Calculated properties

According to r2SCAN, the neutral In self-interstitial (Inᵢ) in Ag₆InSb (No. 123) (supercell size: 32 atoms) has a density of electronic states g(E) within roughly 0.4 eV on either side of the Fermi level of 0.265 states/eV per atom. At the HSE06 level, TiPt₂Al (No. 123) (at a (001) biaxial strain of -1%) shows a density of electronic states g(E) within roughly 0.4 eV on either side of the Fermi level of 0.423 states/eV per atom. At the HSE06 level, Sc₅GeS₅ (No. 12) shows a density of electronic states g(E) within roughly 0.4 eV on either side of the Fermi level of 0.179 states/eV per atom. At the PBEsol level, Fe6SnSi (P4/mmm) shows a density of electronic states g(E) within roughly 0.4 eV on either side of the Fermi level of 0.887 states/eV per atom, a spin polarisation of the electronic states near the Fermi level of -15.14 % and a largest atomic spin magnetic moment of 2.656 Bohr magnetons. At the HSE06 level, a Mg-on-Ge substitution (Mg_Ge) in Y₅Ge₃ (No. 193) (1 of 12 replaced) shows a density of electronic states g(E) within roughly 0.4 eV on either side of the Fermi level of 0.493 states/eV per atom. At the LDA level, a neutral Mo vacancy (site 4 of 7) in WMo7N4 (Pmm2) (24-atom cell) shows a density of electronic states g(E) within roughly 0.4 eV on either side of the Fermi level of 0.571 states/eV per atom. According to optPBE-vdW, a neutral missing Pd atom (v_Pd) (next to 4 Pd and 8 Zn) in TiPd₃Zn₂ (No. 123) (supercell size: 24 atoms) has a density of electronic states g(E) within roughly 0.4 eV on either side of the Fermi level of 0.579 states/eV per atom, a spin polarisation of the electronic states near the Fermi level of 2.15 %, a total magnetic moment per cell of 1.857 Bohr magnetons and a largest atomic spin magnetic moment of 0.363 Bohr magnetons. At the r2SCAN level, the neutral Sb self-interstitial (Sbᵢ) in In₃Ga₃P₄Sb₂ (No. 1) (supercell size: 36 atoms) shows a density of electronic states g(E) within roughly 0.4 eV on either side of the Fermi level of 0.114 states/eV per atom.